| compound | space group | system | theory | result |
|---|---|---|---|---|
| Zr3GeN2 | P63/mmc | - | r²SCAN | net magnetic moment 0.00 μB/atom |
| InGaTeSe4 | Cc | - | r²SCAN | volume 30.3 Å³/atom |
| VO(AsO4) | P4/n | - | HSE | calculated least direct gap 3.84 eV |
| Rb4Hf2(O2)F10 | C2/m | - | r2SCAN+rVV10 | net magnetic moment 0.00 μB/atom |
| Sn5Sb6 | Cmmm | - | r²SCAN | volume 29.0 Å³/atom |
| hafnium niobium nitride HfNbN3 | R-3 | wavelength: 355, thickness: 2000, diameter: 80, bias: 5, gap: HSE06, bands: semilocal | a photodiode's simulation (drift-diffusion, with HSE06's gap and AMSET on r2SCAN's bands) | photodiode bandwidth 1.56 GHz; quantum efficiency at 355 nm 100 %; bandwidth-efficiency product 1.56 GHz; saturation current density 1256.6 A/cm² |
| SOF2(100) surface | P21/c | - | r2SCAN+rVV10 | surface energy 0.15 J/m2 |
| scandium tin sulfide Sc2SnS4 | Pnma | - | r²SCAN | density 3.70 g/cm³; energy above competing phases 35 meV/atom; cohesive energy 4.98 eV/atom |
| Li2BeGeS4 | Pc | - | r²SCAN | bulk modulus 50 GPa |
| aluminum vanadium oxide AlVO4 | Cmcm | temperature: 300 | Boltzmann equation in PET-MAD, on a structure that the potential relaxed and DFT didn't | mean lattice thermal conductivity at 300 K by the Boltzmann equation in a learned potential 21.93 W/(m K); lattice thermal conductivity in its best direction at 300 K by the Boltzmann equation in a learned potential 25.26 W/(m K); lattice thermal conductivity in its worst direction at 300 K by the Boltzmann equation in a learned potential 18.63 W/(m K); ratio of the best direction's lattice thermal conductivity to the worst's at 300 K by the Boltzmann equation in a learned potential 1.36; mean lattice thermal conductivity with one isotope of each element at 300 K by the Boltzmann equation in a learned potential 21.96 W/(m K); mean width of the phonons, as a share of their frequency, at 300 K by the Boltzmann equation in a learned potential 0.95 % |
| NaCaHgAlS4(101) surface | Pc | - | GGA-PBEsol | surface energy 0.36 J/m2 |
| In3GaN4 | I-42m | - | r²SCAN | density 6.76 g/cm³; energy above competing phases 33 meV/atom; cohesive energy 3.85 eV/atom |
| zirconium niobium carbide ZrNbC2 | P4/nmm | - | r²SCAN | phonon-limited resistivity at 300 K along the best direction in r2SCAN 33.95 μΩ cm; ratio of the highest to the lowest resistivity by direction in r2SCAN 1.84; phonon-limited resistivity at 77 K by Ziman's formula in r2SCAN 7.80 μΩ cm; rise of the phonon-limited resistivity with temperature at 300 K in r2SCAN 0.389 % per K; Drude lifetime of the electrons at 300 K in r2SCAN 3.5 fs; plasma energy in r2SCAN 5.33 eV |
| InBi3 | P4/nmm | - | r2SCAN+rVV10 | density 8.86 g/cm³; energy above competing phases 88 meV/atom; cohesive energy 2.50 eV/atom; states at Fermi level 0.42 per eV per atom |
| barium niobium oxide Ba4Nb3O10 | I4/mmm | - | r²SCAN | shear modulus 74 GPa; Young's modulus 190 GPa |
| half-Heusler ZrCoSb | - | gap: G0W0, wavelength: 365, period: 100, width: 30, height: 150 | Meep, on r2SCAN with the gap of G₀W₀@r2SCAN | wire-grid extinction ratio at 365 nm 34.8 dB; wire-grid transmittance at 365 nm 65 % |
| calcium lead telluride Ca4PbTe5 | R-3m | - | r2SCAN+rVV10 | density 5.14 g/cm³; energy above competing phases 10 meV/atom; cohesive energy 4.08 eV/atom |
| MgB2O4 | I-4 | - | r²SCAN | bulk modulus 179 GPa |
| thallium bismuth telluride TlBiTe2 | R-3m | - | r2SCAN+rVV10 | bulk modulus 35 GPa |
| BaGeAs2 | I-42d | - | r²SCAN | formation energy -0.71 eV/atom |
| Zn6GaAlSb4Te5 | P21 | - | G₀W₀@r2SCAN (with r2SCAN's spin-orbit coupling added) | calculated least direct gap by G0W0 with spin-orbit coupling 1.71 eV; calculated excess of the least direct gap over the band gap by G0W0 with spin-orbit coupling 0.03 eV |
| RbNa(N3)2 | Pnma | - | HSE06, on the structure from r2SCAN+rVV10, of the electrons alone, at long wavelengths | birefringence in HSE06 0.362; refractive index in HSE06 1.476 |
| strontium titanium palladium antimonide SrTiPd2Sb2 | I-42d | temperature: 300 | Boltzmann equation in PET-MAD, on a structure that the potential relaxed and DFT didn't | share of the lattice thermal conductivity that is tunnelling between modes at 300 K by the Boltzmann equation in a learned potential 33.00 %; share of the heat-carrying phonons' scattering that is by four-phonon collisions at 300 K by the Boltzmann equation in a learned potential 11.0 %; free path beyond which half of the heat is carried at 300 K by the Boltzmann equation in a learned potential 4.4 nm; lattice thermal conductivity along a at 300 K by the Boltzmann equation in a learned potential 0.62 W/(m K); lattice thermal conductivity along b at 300 K by the Boltzmann equation in a learned potential 0.62 W/(m K); lattice thermal conductivity along c at 300 K by the Boltzmann equation in a learned potential 0.75 W/(m K) |
| bismuth tin telluride BiSnTe | P-3m1 | - | r2SCAN+rVV10 | bulk modulus 49 GPa |